Calculations on B5Bi2As2Sb [R3m] (+2% biaxial strain in the (0001) plane) with MACE-MPA-0 (machine-learned potential) yield an energy relative to the unstrained cell of 7.981 meV/atom and a mean in-plane stress, positive in tension of 3.598 GPa.
Calculations on NaSc₂BiO₆ [R3] (at 8 GPa) with PBEsol yield a lowest optical phonon at the zone centre (negative if imaginary) of 156.6 cm⁻¹, a mean electronic relative permittivity of 4.976, a long-wavelength refractive index (mean over directions) of 2.231 and a birefringence (extraordinary less ordinary index) of -0.094.
Calculations on TiNBr [R3̄m] (-2% strain applied along the [112̄0] axis) with MACE-MPA-0+D3(BJ) (machine-learned potential) yield an energy relative to the unstrained cell of 2.127 meV/atom and a uniaxial stress, positive in tension of -2.066 GPa.
With r2SCAN, we obtain for TiS2 [P42/mnm] (at 2 GPa) a calculated band gap of 0.00 eV. Experimentally, TiS2 (C6 (CdI2 type), P-3m1) at ambient pressure has an optical gap of 0.7 eV (298 K, near-stoichiometric, slightly Ti-rich).
With PBEsol, we obtain for HfRh [Pmma] a density of states within about 0.2 eV of the Fermi level of 0.816 states/eV per atom, a mean Fermi velocity of 4.999 10⁵ m/s, a Drude plasma energy (mean over directions) of 6.233 eV and a resistivity times mean free path, ρλ (mean over directions) of 7.250 10⁻¹⁶ Ω m².
With PBEsol, we obtain for Fe₃Se [Cmcm] a volume of 12.1 Å³ per atom.
Calculations on ZnPdAu6 [I4/mmm] with r2SCAN yield a volume of 16.7 Å³ per atom.
Calculations on Ba₂AuIn₃ [Cm] (biaxially strained by -1.5% in the (001) plane) with optB86b-vdW yield a density of states within about 0.2 eV of the Fermi level of 0.669 states/eV per atom.
With PBEsol, we obtain for ZnHgTe2 [P3m1] (remark: without LO-TO splitting) a highest zone-center phonon frequency of 181 cm⁻¹.
Calculations on ZrTaHf2 [Fm-3m] with r2SCAN yield a density of states within about 0.2 eV of the Fermi level of 1.750 states/eV per atom, a mean Fermi velocity of 3.330 10⁵ m/s, a Drude plasma energy (mean over directions) of 6.106 eV and a resistivity times mean free path, ρλ (mean over directions) of 5.745 10⁻¹⁶ Ω m².
With PET-OMAD-S (machine-learned potential), we obtain for ordered Ge₀.₅Si₀.₅O₂ [Cmmm] a shear modulus (Hill average) of 164.5 GPa, a Young's modulus (Hill average) of 407.0 GPa, a Poisson's ratio (Hill average) of 0.237, a longitudinal speed of sound in a polycrystal of 9.498 km/s, a transverse speed of sound in a polycrystal of 5.576 km/s and an elastic Debye temperature of 897.7 K.
Calculations on A15 Ta₃Sn (-1.5% strain along [111], no Poisson relaxation) with TPSS yield a density of states within about 0.2 eV of the Fermi level of 1.159 states/eV per atom.
Calculations on rhombohedral BiFeO₃ (biaxially strained by -2% in the (101̄0) plane) with LDA yield a calculated band gap of 0.97 eV.
With PET-MAD-S 1.6 (machine-learned potential), we obtain for SrSn₂S₃ [P3̄m1] a shear modulus (Hill average) of 30.80 GPa, a Young's modulus (Hill average) of 77.62 GPa, an elastic constant C11 of 92.29 GPa, an elastic constant C12 of 30.13 GPa, an elastic constant C13 of 39.17 GPa and an elastic constant C33 of 83.45 GPa.
Calculations on TeSe₂ [C2/m] (biaxially strained by -1.5% in the (100) plane) with rev-vdW-DF2 yield a longest distance from Se to its first shell of neighbours of 2.412 Å.
With r2SCAN, we obtain for stannite Cu2CdSnS4 [I-42m] (at 1.5 GPa) (remark: without LO-TO splitting) a highest zone-center phonon frequency of 355 cm⁻¹.
With r2SCAN-L, we obtain for Ta₂CO [P4/mmm] (using the Zr₂CO cell parameters) a density of states within about 0.2 eV of the Fermi level of 0.579 states/eV per atom and a mean Fermi velocity of 5.610 10⁵ m/s.
Calculations on YSbO₄ [I4₁/a] with MACE-MPA-0 (machine-learned potential) yield a lowest optical phonon at the zone centre (negative if imaginary) of 83.11 cm⁻¹.
Calculations on SrZn2F6 [C2/m] (-2.4% biaxial strain in the (001) plane) with PBEsol yield an energy relative to the unstrained cell of 4.851 meV/atom and a mean in-plane stress, positive in tension of -2.248 GPa.
Calculations on CsScO₂ [R3̄m] with PBEsol yield an elastic Debye temperature of 426.6 K.
Calculations on RbFeS₂ [C2/c] (using the RbFeSe₂ cell parameters) with PBEsol yield a calculated band gap of 0.48 eV.
With WC, we obtain for WFeCoSi [F-43m] (on the lattice of NbFeCoSi) a density of states within about 0.2 eV of the Fermi level of 0.980 states/eV per atom, a mean Fermi velocity of 2.412 10⁵ m/s, a spin polarisation near the Fermi level of -14.32 % and a largest spin moment on one atom of 1.264 μB.
Calculations on HfTiMoCu [P4mm] with HSE06 yield a calculated band gap of 0.00 eV.
Calculations on CsLiTeBr₄Cl₂ [C2] with HSE12 (remark: doubtful: it includes the strain energy of another functional's geometry) yield an energy of mixing from CsLiTeCl6 and CsLiTeBr6 in the P312 structure of -0.258 meV/atom.
With LDA, we obtain for antifluorite Na₂S a calculated band gap of 2.48 eV.
With PBEsol, we obtain for CsPbBiBr₆ [P312] (remark: without LO-TO splitting) a highest zone-center phonon frequency of 148 cm⁻¹.
With PBEsol, we obtain for Sr₂AgIn₃ [Cm] a formation energy of -0.46 eV per atom.
With MS-PBEl, we obtain for Li3N [Pm-3m] (-1.5% uniaxial strain along [001]) an energy relative to the unstrained cell of 1.667 meV/atom and a uniaxial stress, positive in tension of -1.656 GPa.
With PBEsol, we obtain for Cd₂GeTe₄ [I4̄] a mean electron effective mass of 0.07 electron masses.
Calculations on ordered KCaI₀.₅Br₂.₅ [P1] with r2SCAN+rVV10 yield a calculated band gap of 4.99 eV.
Calculations on YAgSn₂S₄ [P2/m] with LDA yield a calculated smallest direct gap of 0.747 eV.
With G0W0+BSE, we obtain for Sn₂HfSiO₆ [R3] (biaxially strained by -3% in the (0001) plane) (remark: doubtful: the k-points may have missed a band edge, or a crossing of bands) a binding energy of the lowest direct exciton of 0.498 eV.